According to ωB97M-V/SMD//B3LYP-D4, NH2OH-induced Sn-O bond rupture in the Sn(OH)3-OSn(OH)3 cluster model of SnO2 in aqueous media with the reagent's O as the donor atom (3 additional explicit water molecules, 1 M etchant, pathway in which the metal first binds the incoming group) (remark: this method missed its lab check; the change with temperature is unreliable; the metal has fewer neighbors than in many solids, so may react far more easily than its film; the metal may hold too few waters; ωB97M-V's barriers on metals are below measured ones; forms with a further bridge, which can be much lower, were left out) has a Gibbs energy barrier at 80 °C (largest rise from the reactants or any minimum reached first) of 54.1 kJ/mol and a log10 of the Eyring rate per bond in s⁻¹ (80 °C, 1 mol/L of etchant) of 4.9.

According to scalar-relativistic r2SCAN, the molybdenum–osmium neutral-atom pair in isolation (lowest electronic state found, interaction energy divided by the bare nuclear Coulomb repulsion) (remark: not checked against measurements) has a screening function (0.35 Å apart) of 0.0812, a screening function (0.4 Å apart) of 0.0636, a screening function (0.45 Å apart) of 0.0499, a screening function (0.5 Å apart) of 0.0391, a screening function (0.6 Å apart) of 0.0251 and a screening function (0.7 Å apart) of 0.0168.

According to HSE06 at r2SCAN's lattice, the (B_C–Cl_C) defect complex in 4H-SiC (P63mc) (4H structure, charge state 0, defect point group C1) has a mean distance from B to 3 Si neighbours (for the defect's B) of 1.891 Å.

At the CCSD(T)//ωB97X-D3(BJ) level, the gas-phase dissociative ionization e⁻ + TeBr(NH2) → TeBr⁺ + NH2 + 2 e⁻ (remark: not checked against measurements) shows a thermochemical threshold energy at 0 K of 10.97 eV.